* ordered Cs$_{0.5}$Na$_{0.5}$Cl (space group R$\bar{3}$m), (0001) in-plane biaxial strain of +3%, no out-of-plane cell relaxation: HSE06@PBE computed bandgap energy 5.7 eV
* AlCu (space group Pm-3m): optB86b-vdW computed bandgap energy 0.0 eV [measured: AlCu (C2/m): band gap 0 eV (metallic, no gap)]
* Pt-Cd-In compound Pt$_{3}$Cd$_{3}$In$_{2}$ (space group Pmm2, No. 25), -1.5% uniaxial deformation along [010]: DFT-PBE density of electronic states g(E) within roughly 0.2 eV on either side of the Fermi level 0.418 states/eV per atom, E$_{strained}$ − E$_{unstrained}$ 0.717 meV/atom, applied uniaxial stress (σ > 0 for tension) -0.599 GPa
* SnZrS$_{2}$Se$_{2}$ (space group P2/m, No. 10), under biaxial strain of +3% in the (100) plane: PBE+D3(BJ) lattice constant a 5.733 Å, lattice constant b 3.808 Å, lattice parameter c 6.676 Å, mass density 4.925 g/cc, mean NN distance 2.640 Å, min. Se–1NN distance 2.703 Å